Within r²SCAN+rVV10, Te4S5 (No. 1) is found to have an E_form of -0.01 eV per atom.

Within DFT (PBE), beta-RuP4 is found to have an E_form of -0.48 eV per atom.

HfTiS2Se2 (Pm) was studied in r²SCAN+rVV10 (remark: doubtful: it includes the strain energy of another functional's geometry), where its E_form equals -1.56 eV per atom.

Within DFT-LDA, cubic Mg2Sn (remark: doubtful: it includes the strain energy of another functional's geometry) is found to have an E_form of -0.24 eV per atom. Measurements on it find a formation enthalpy of -80.5 kJ/mol (CaF2 type (C1), 298 K).

Within r2SCAN meta-GGA, KO3Br (No. 160) is found to have an E_form of -0.70 eV per atom. Measurements on it find a formation enthalpy of -360.2 kJ/mol (298 K).

Within r²SCAN+D3(BJ)-ATM, TaNbO5 (No. 1) (remark: doubtful: it includes the strain energy of another functional's geometry) is found to have an E_form of -2.93 eV per atom.

Within DFT (PBE), InMo3 (No. 225) is found to have an E_form of 0.39 eV per atom.

K3Au3Sb2 (No. 166) was studied in DFT (PBE), where its E_form equals -0.47 eV per atom.

Within r²SCAN+D4, InGa3Se4 (P21/m) is found to have an E_form of -0.66 eV per atom.

Al2AsSb (No. 31) was studied in DFT (PBE), where its E_form equals -0.30 eV per atom.

Ru2GeSi (No. 123) was studied in rVV10 (remark: doubtful: it includes the strain energy of another functional's geometry), where its E_form equals -0.29 eV per atom.

Sn3HfO8 (Pmmm) was studied in DFT (PBE) (remark: doubtful: it includes the strain energy of another functional's geometry), where its E_form equals -2.11 eV per atom.

RuIr2NiSi8 (Cmmm) was studied in r2SCAN meta-GGA, where its E_form equals -0.42 eV per atom.

Ag3Au3In2 (No. 25) was studied in optB88-vdW, where its E_form equals 0.02 eV per atom.

Within PET-OMAD-S (machine-learned potential), Tl2Ga2SeTe3 (No. 28) is found to have an E_form of -0.37 eV per atom.

SnGe3O4 (No. 107) was studied in DFT-LDA (remark: doubtful: it includes the strain energy of another functional's geometry), where its E_form equals -1.34 eV per atom.

Within DFT (PBEsol), CrWMoO9 (No. 10) is found to have an E_form of -1.80 eV per atom.

Mg3AlBS6 (No. 31) was studied in DFT (PBE), where its E_form equals -1.09 eV per atom.

A freestanding sheet of Ga4TeSe3 was studied in SevenNet-0 (machine-learned potential), where its E_form equals -0.54 eV per atom.

ScAlN2 (No. 166) was studied in DFT (PBEsol), where its E_form equals -1.67 eV per atom.

Within MACE-MPA-0 (machine-learned potential), HfSnGeSi3N8 (Pm) is found to have an E_form of -0.69 eV per atom.

A sheet of SrBiS2F (P4/nmm) (1 layer) was studied in DFT-LDA (remark: doubtful: it includes the strain energy of another functional's geometry), where its E_form equals -1.91 eV per atom.

rhombohedral Bi2Se3 (No. 166) was studied in vdW-DF (remark: doubtful: it includes the strain energy of another functional's geometry), where its E_form equals -0.35 eV per atom. Experiment gives it a formation enthalpy of -140.2 kJ/mol.

Na2ClBr (No. 166) was studied in DFT (PBEsol) (remark: doubtful: it includes the strain energy of another functional's geometry), where its E_form equals -1.76 eV per atom.